First-principles data

| formula | space group | system | functional | remark | result |
|---|---|---|---|---|---|
| Mo | Im-3m | in hydrostatic tension | DFT (r2SCAN) | past the first instability in r2SCAN | mean stress σ$_m$ in hydrostatic tension at 6% mean normal strain 32.8 GPa; mean stress σ$_m$ in hydrostatic tension at 8% mean normal strain 38.3 GPa; mean stress σ$_m$ in hydrostatic tension at 10% mean normal strain 42.0 GPa; mean stress σ$_m$ in hydrostatic tension at 12% mean normal strain 44.2 GPa; mean stress σ$_m$ in hydrostatic tension at 14% mean normal strain 45.2 GPa; mean stress σ$_m$ in hydrostatic tension at 16% mean normal strain 45.4 GPa |
| elemental silicon (Si) | Fd-3m, #227 | under isotropic tensile stress | DFT (r2SCAN) | - | mean stress σ$_m$ in hydrostatic tension at 0.8% mean normal strain 2.22 GPa; mean stress σ$_m$ in hydrostatic tension at 2% mean normal strain 5.10 GPa; mean stress σ$_m$ in hydrostatic tension at 4% mean normal strain 8.89 GPa; mean stress σ$_m$ in hydrostatic tension at 6% mean normal strain 11.6 GPa; mean stress σ$_m$ in hydrostatic tension at 8% mean normal strain 13.5 GPa; mean stress σ$_m$ in hydrostatic tension at 10% mean normal strain 14.7 GPa |
| AlN | P63mc | wurtzite structure, in hydrostatic tension | DFT (PBEsol) | - | mean stress σ$_m$ in hydrostatic tension at 0.8% mean normal strain 4.59 GPa; mean stress σ$_m$ in hydrostatic tension at 2% mean normal strain 10.6 GPa; mean stress σ$_m$ in hydrostatic tension at 4% mean normal strain 18.8 GPa; mean stress σ$_m$ in hydrostatic tension at 6% mean normal strain 24.9 GPa; mean stress σ$_m$ in hydrostatic tension at 8% mean normal strain 29.4 GPa; mean stress σ$_m$ in hydrostatic tension at 10% mean normal strain 32.5 GPa |
| germanium (Ge) | Fd-3m, #227 | under isotropic tensile stress | DFT (PBEsol) | - | mean stress σ$_m$ in hydrostatic tension at 0.8% mean normal strain 1.50 GPa; mean stress σ$_m$ in hydrostatic tension at 2% mean normal strain 3.45 GPa; mean stress σ$_m$ in hydrostatic tension at 4% mean normal strain 5.96 GPa; mean stress σ$_m$ in hydrostatic tension at 6% mean normal strain 7.74 GPa; mean stress σ$_m$ in hydrostatic tension at 8% mean normal strain 8.94 GPa; mean stress σ$_m$ in hydrostatic tension at 10% mean normal strain 9.70 GPa |
| copper (Cu) | Fm-3m, #225 | under isotropic tensile stress | DFT (r2SCAN) | - | mean stress σ$_m$ in hydrostatic tension at 0.8% mean normal strain 3.63 GPa; mean stress σ$_m$ in hydrostatic tension at 2% mean normal strain 8.28 GPa; mean stress σ$_m$ in hydrostatic tension at 4% mean normal strain 14.1 GPa; mean stress σ$_m$ in hydrostatic tension at 6% mean normal strain 18.1 GPa; mean stress σ$_m$ in hydrostatic tension at 8% mean normal strain 20.7 GPa; mean stress σ$_m$ in hydrostatic tension at 10% mean normal strain 22.3 GPa |
| lithium metaniobate (LiNbO$_3$) | R3c, #161 | LiNbO3-type structure, in hydrostatic tension | RPBE | - | mean stress σ$_m$ in hydrostatic tension at 0.8% mean normal strain 1.92 GPa; mean stress σ$_m$ in hydrostatic tension at 2% mean normal strain 4.10 GPa; mean stress σ$_m$ in hydrostatic tension at 3% mean normal strain 5.17 GPa; mean stress σ$_m$ in hydrostatic tension at 4% mean normal strain 5.56 GPa |
| gallia (Ga$_2$O$_3$) | C2/m, #12 | β-gallia-type structure, axes b < c < a, β = 104°, in hydrostatic tension | RPBE | - | mean stress σ$_m$ in hydrostatic tension at 0.8% mean normal strain 3.28 GPa; mean stress σ$_m$ in hydrostatic tension at 1.4% mean normal strain 5.56 GPa; mean stress σ$_m$ in hydrostatic tension at 1.7% mean normal strain 6.51 GPa; mean stress σ$_m$ in hydrostatic tension at 2% mean normal strain 7.52 GPa; mean stress σ$_m$ in hydrostatic tension at 2.5% mean normal strain 9.01 GPa; mean stress σ$_m$ in hydrostatic tension at 3% mean normal strain 10.4 GPa |
| elemental tantalum (Ta) | Im-3m, #229 | under isotropic tensile stress | DFT (PBEsol) | - | mean stress σ$_m$ in hydrostatic tension at 0.8% mean normal strain 4.76 GPa; mean stress σ$_m$ in hydrostatic tension at 2% mean normal strain 11.0 GPa; mean stress σ$_m$ in hydrostatic tension at 4% mean normal strain 19.6 GPa; mean stress σ$_m$ in hydrostatic tension at 6% mean normal strain 26.0 GPa |
| indium monophosphide (InP) | F-43m, #216 | under isotropic tensile stress | DFT (PBEsol) | - | mean stress σ$_m$ in hydrostatic tension at 12% mean normal strain 9.96 GPa; mean stress σ$_m$ in hydrostatic tension at 14% mean normal strain 10.1 GPa; mean stress σ$_m$ in hydrostatic tension at 16% mean normal strain 10.0 GPa; mean stress σ$_m$ in hydrostatic tension at 18% mean normal strain 9.79 GPa |
| SiO2 | P3121 | α-quartz structure, in hydrostatic tension | RPBE | - | mean stress σ$_m$ in hydrostatic tension at 10% mean normal strain 23.2 GPa; mean stress σ$_m$ in hydrostatic tension at 12% mean normal strain 25.3 GPa; mean stress σ$_m$ in hydrostatic tension at 14% mean normal strain 26.6 GPa; mean stress σ$_m$ in hydrostatic tension at 15% mean normal strain 27.0 GPa; mean stress σ$_m$ in hydrostatic tension at 15.2% mean normal strain 27.1 GPa |
| tantalum(III) nitride (TaN) | P-6m2, #187 | WC-type structure, in hydrostatic tension | RPBE | past the first instability in r2SCAN | mean stress σ$_m$ in hydrostatic tension at 12% mean normal strain 51.2 GPa; mean stress σ$_m$ in hydrostatic tension at 14% mean normal strain 52.3 GPa; mean stress σ$_m$ in hydrostatic tension at 16% mean normal strain 52.4 GPa; mean stress σ$_m$ in hydrostatic tension at 18% mean normal strain 51.8 GPa; mean stress σ$_m$ in hydrostatic tension at 20% mean normal strain 50.6 GPa |
| NiAl | Pm-3m | in hydrostatic tension | RPBE | - | mean stress σ$_m$ in hydrostatic tension at 0.8% mean normal strain 3.39 GPa; mean stress σ$_m$ in hydrostatic tension at 2% mean normal strain 7.80 GPa; mean stress σ$_m$ in hydrostatic tension at 4% mean normal strain 13.6 GPa; mean stress σ$_m$ in hydrostatic tension at 6% mean normal strain 17.8 GPa; mean stress σ$_m$ in hydrostatic tension at 8% mean normal strain 20.7 GPa |
| aluminium oxide (Al$_2$O$_3$) | R-3c, #167 | corundum lattice, equal triaxial tensile stress | DFT (r2SCAN) | past the first instability in r2SCAN | mean stress σ$_m$ in hydrostatic tension at 10% mean normal strain 41.5 GPa; mean stress σ$_m$ in hydrostatic tension at 11% mean normal strain 42.5 GPa; mean stress σ$_m$ in hydrostatic tension at 12% mean normal strain 42.9 GPa; mean stress σ$_m$ in hydrostatic tension at 13% mean normal strain 42.5 GPa; mean stress σ$_m$ in hydrostatic tension at 14% mean normal strain 40.6 GPa |
| Al | Fm-3m | in hydrostatic tension | DFT (r2SCAN) | - | mean stress σ$_m$ in hydrostatic tension at 0.8% mean normal strain 2.10 GPa; mean stress σ$_m$ in hydrostatic tension at 2% mean normal strain 4.82 GPa; mean stress σ$_m$ in hydrostatic tension at 4% mean normal strain 8.33 GPa; mean stress σ$_m$ in hydrostatic tension at 6% mean normal strain 10.8 GPa; mean stress σ$_m$ in hydrostatic tension at 8% mean normal strain 12.4 GPa; mean stress σ$_m$ in hydrostatic tension at 10% mean normal strain 13.2 GPa |